Formula  Space group  Method  Remark  Result
Zr2IrGe2  P4/mbm  r²SCAN  -  CIELAB lightness L* 75; a* value -1; color parameter b* 2; CIELAB chroma C* 2
Rh$_6$Ga$_5$Si  Immm  r²SCAN  -  imaginary part of the interband dielectric function at 0.5 eV 27; imaginary part of the interband dielectric function at 0.75 eV 17; imaginary part of the interband dielectric function at 1 eV 15; imaginary part of the interband dielectric function at 1.25 eV 16; imaginary part of the interband dielectric function at 1.5 eV 14; imaginary part of the interband dielectric function at 2 eV 14
La10Se19  P42/n  r2SCAN+rVV10  -  electron DOS mass m$_{de}$ 0.45 m_0; effective density of states in the conduction band at 300 K 7.5e+18 cm⁻³; spacing of the two lowest CBs 0.21 eV; hole effective mass 0.66 m_0; valence band DOS mass 3.4 m_0; N$_v$ at 300 K 1.6e+20 cm⁻³
Ba$_2$(O$_2$)F$_2$  C2/m  r²SCAN  elastically unstable  second-order elastic constant C$_{11}$ 83.1 GPa; second-order elastic constant C$_{12}$ 50.1 GPa; second-order elastic constant C$_{13}$ 43.7 GPa; second-order elastic constant C$_{22}$ 91.5 GPa; second-order elastic constant C$_{23}$ 57.6 GPa; second-order elastic constant C$_{33}$ 101 GPa